Simulation summary

formula, system, method, remark, result
the reaction Si3H8* → SiH3SiHSiH3* + H* on Co/Si-terminated CoSi(100) precovered with 2.6 acac per nm², "1.56 nm² cell, acac: acetylacetonate", optB88-vdW//rev-vdW-DF2, the same calculation in rev-vdW-DF2 missed its lab check on clean surfaces' barriers, "Ea,rev (from separately adsorbed products) 0.17 eV; Ea,app (from the gas-phase reactant) -1.14 eV"
reaction HCOOH* → CHOH* + O* on Ru(0001) precovered with 1.3 COD per nm², "1.59 nm² cell, cod: 1,5-cyclooctadiene", r²SCAN+rVV10//rev-vdW-DF2, the same calculation in rev-vdW-DF2 missed its lab check on clean surfaces' barriers; an adsorbed state may be short-lived, "Ea,rev (from separately adsorbed products) 1.24 eV"
dissociation of adsorbed HCOOH into adsorbed COOH and H on F-precovered Mo(321) (10.8 F atoms per nm²), surface cell area 1.11 nm², RPBE//rev-vdW-DF2, "the layer rearranges into a higher form than its reference, and a lower one may exist", "Ea,rev (from separately adsorbed products) 0.63 eV"
splitting of surface-bound SiH3CH3 into adsorbed SiH2CH3 and one hydrogen adatom on the silicon-terminated (10-12) face of NbSi2 precovered with 6.5 bromine atoms per square nanometer, surface cell area 1.53 nm², optB88-vdW//rev-vdW-DF2, the same calculation in rev-vdW-DF2 missed its lab check on clean surfaces' barriers; the surface itself rearranges, "Ea,rev (from separately adsorbed products) 0.79 eV; Ea,app (from the gas-phase reactant) 0.51 eV"